| compound | symmetry | functional | result |
|---|---|---|---|
| LiGa2AlTe3 | P2/c | r²SCAN+rVV10 with independent particles and HSE06's gap | ε∞ (IPA) 8.56; photovoltaic efficiency limit for an absorber thickness of 500 nm 18.9 %; abs. coeff. (589 nm) 10.16 per μm |
| Ba2NdFeO6 | Fm-3m | r²SCAN+U with independent particles and r²SCAN+U's gap | ε∞ (IPA) 7.53; abs. coeff. (589 nm) 23.16 per μm; photovoltaic efficiency limit for an absorber thickness of 50 nm 16.9 % |
| TcBr3 | Pmmn | r²SCAN+rVV10 with independent particles and HSE06's gap | ε∞ (IPA) 6.43; photovoltaic efficiency limit for an absorber thickness of 30 nm 12.8 %; abs. coeff. (589 nm) 5.19 per μm |
| Ti3O5 | Cmcm | r²SCAN+U with independent particles and r²SCAN+U's gap | ε∞ (IPA) 8.85; abs. coeff. (589 nm) 13.07 per μm; photovoltaic efficiency limit for an absorber thickness of 30 nm 10.3 % |